Simulation summary

Q: What does r²SCAN give for a random alloy of V0.75Nb0.25 (Im-3m)?
A: The alloy mixing energy E_mix is 48.6 meV atom⁻¹, the solid-solution interaction parameter W is 0.259 eV per shared site, the density is 7.04 g/cm³ and the relative volume deviation from Vegard's law is 1.0 %.

Task: estimate the r²SCAN result for a random alloy of V1.333Ti3.667Se4 (I4/m).
Answer: alloy mixing energy E_mix 15.3 meV atom⁻¹, solid-solution interaction parameter W 0.141 eV per shared site, spin magnetisation per atom 0.00 μ_B/atom, density 5.70 g/cm³ and relative volume deviation from Vegard's law -1.9 %

Task: estimate the r2SCAN+rVV10 result for a random alloy of ZnSnSb0.5P1.5 (I-42d).
Answer: alloy mixing energy E_mix 32.5 meV atom⁻¹, solid-solution interaction parameter W 0.347 eV per shared site, density 4.98 g/cm³ and relative volume deviation from Vegard's law -0.2 %

Task: estimate the r2SCAN+U result for a random alloy of NiRh0.25Mn0.75F6 (R-3).
Answer: alloy mixing energy E_mix 0.6 meV atom⁻¹, solid-solution interaction parameter W 0.028 eV per shared site, spin magnetisation per atom 0.56 μ_B/atom, density 4.30 g/cm³ and relative volume deviation from Vegard's law 0.0 %

Task: estimate the r²SCAN result for a random alloy of Ni3Si0.75Ga0.25 (Pm-3m).
Answer: alloy mixing energy E_mix -0.1 meV atom⁻¹, solid-solution interaction parameter W -0.002 eV per shared site, spin magnetisation per atom 0.10 μ_B/atom, density 8.43 g/cm³ and relative volume deviation from Vegard's law 0.0 %

Task: estimate the r²SCAN result for a random alloy of Sr4Ir0.25Pd0.75O6 (R-3c).
Answer: alloy mixing energy E_mix 0.2 meV atom⁻¹, solid-solution interaction parameter W 0.010 eV per shared site, spin magnetisation per atom 0.02 μ_B/atom, density 5.87 g/cm³ and relative volume deviation from Vegard's law 0.0 %

Task: estimate the r2SCAN+U result for a random alloy of Sr6YMn0.5Sc0.5(BO3)6 (P-1).
Answer: alloy mixing energy E_mix 0.5 meV atom⁻¹, solid-solution interaction parameter W 0.068 eV per shared site, spin magnetisation per atom 0.06 μ_B/atom, density 4.24 g/cm³ and relative volume deviation from Vegard's law 0.0 %

Task: estimate the r2SCAN+rVV10 result for a random alloy of PbPo0.743Se0.257 (Fm-3m).
Answer: alloy mixing energy E_mix 19.9 meV atom⁻¹, solid-solution interaction parameter W 0.209 eV per shared site, density 9.19 g/cm³ and relative volume deviation from Vegard's law 1.0 %